Crystal; Method; q_Hirshfeld(Ru) in product 1 [e]; new C–Cl bond length in the second product [Å]; Mayer bond order between the newly bonded C and Cl atoms in the second product; Hirshfeld atomic charge of C in the second reaction product [e]
gas-phase abstraction from RuCl2(CO)3 by CH3 to form RuCl(CO)3 and CH3Cl; ωB97X-D3(BJ); 0.29; 1.77; 0.97; -0.08